Simulation summary

Formula & Symmetry & System & Theory & Remark & Ionization potential (IP) [eV] & expt. \\
\hline
potassium cuprate(III) & No. 63 & (100) surface plane, 11.2 Å thick film & GAM & - & 3.66 & - \\
Ag2HgI4 & I-42m & (101) surface, 5.7 Å film & HSE12s & - & 6.73 & - \\
RbK2P & No. 225 & (110) surface plane, 16.8 Å thick film & HISS & - & 2.60 & - \\
NiBiO4 & No. 109 & (110) surface plane, 9.5 Å thick film & r2SCAN meta-GGA & - & 6.86 & - \\
USbAsO6 & No. 8 & free-standing 2D crystal, thickness 1 layer & r²SCAN+D3(BJ)-ATM & doubtful & 6.56 & - \\
Sb3AsS6 & - & neutral S vacancy (site 5 of 6) in a sheet, 40-atom cell & DFT (PBEsol) & doubtful & 5.29 & - \\
antifluorite potassium polonide & - & (111) surface plane, 4.8 Å thick film & r2SCAN meta-GGA & - & 3.49 & - \\
Sc2Se3 & Fddd & (001) surface, 22.8 Å film & DFT (PBEsol) & - & 5.12 & - \\
beryllium diphosphide & No. 14 & (001) surface plane, 10.3 Å thick film & HLE17 & - & 6.31 & - \\
antimony trisulfide & - & free-standing 2D crystal & SOGGA & - & 4.93 & - \\
CsTlO2 & No. 166 & (11-20) surface plane, 5.3 Å thick film & HSE06 hybrid DFT & - & 4.89 & - \\
K2HSBr & P21/m & (010) surface, 12.0 Å film & r²SCAN+D4 & - & 5.01 & - \\
Zr2N2O & No. 139 & (101) surface plane, 3.8 Å thick film & GAM & - & 5.10 & - \\
AuGaSe2 & No. 121 & (101) surface plane, 15.4 Å thick film & HISS & - & 6.85 & - \\
GaAl4PSb4 & Imm2 & (100) surface, 6.4 Å film & HISS & - & 5.66 & - \\
Pd2GeO6 & - & free-standing 2D crystal & r2SCAN meta-GGA & - & 8.30 & - \\
Ba2MgS2I2 & No. 139 & (100) surface plane, 5.0 Å thick film & vdW-DF3-opt1 & - & 5.77 & - \\
gallium telluride & No. 166 & free-standing 2D crystal, 2L & r2SCAN meta-GGA & - & 5.10 & GaTe (C2/m): ionisation energy 4.95 eV \\
Ba2FeBiO6 & No. 225 & (110) surface plane, 5.8 Å thick film & DFT (PBEsol) & not the ground state & 5.01 & - \\
SrCaSn & No. 216 & (110) surface plane, 8.2 Å thick film & WC & - & 3.28 & - \\
BaRhBiO6 & P312 & (11-20) surface, 5.4 Å film & r2SCAN meta-GGA & - & 6.21 & - \\
WMoSe2Te2 & - & neutral W-on-Mo antisite in a sheet, 36-atom cell & TM & - & 4.96 & - \\
baddeleyite-type titanium dioxide & No. 14 & (010) surface plane, 9.7 Å thick film & HSE06 hybrid DFT & - & 4.95 & TiO2 (phase not stated): ionisation energy 7.3 eV \\
FrLiHgSe2 & No. 119 & (100) surface plane, 4.4 Å thick film & HSE06 hybrid DFT & - & 5.33 & - \\
calcium orthostannate & No. 55 & (100) surface plane, 11.5 Å thick film & DFT (PBEsol) & - & 5.64 & - \\
NaLi2LaP2 & No. 164 & (10-10) surface plane, 11.1 Å thick film & HSE06 hybrid DFT & - & 4.28 & - \\
Ga2SiS & No. 122 & (110) surface plane, 7.8 Å thick film & BEEF-vdW & - & 5.40 & - \\
ReCr2O6 & No. 136 & (101) surface plane, 8.0 Å thick film & r2SCAN meta-GGA & - & 4.62 & - \\
Pb2SeTe & No. 59 & (100) surface plane, 13.3 Å thick film & HSE12 & - & 4.96 & - \\
alpha-calcium fluoride & - & (311) surface plane, 6.5 Å thick film & SG4 & - & 7.93 & CaF2 (Fm-3m): ionisation energy 11.96 eV (printed as work function, Fermi energy plus half the gap) \\
cadmium iodide & No. 164 & free-standing 2D crystal, 2L & HSE06+D3 & - & 7.00 & - \\
RbAgInCl6 & C2 & (100) surface, 13.8 Å film & MS0 & - & 6.31 & - \\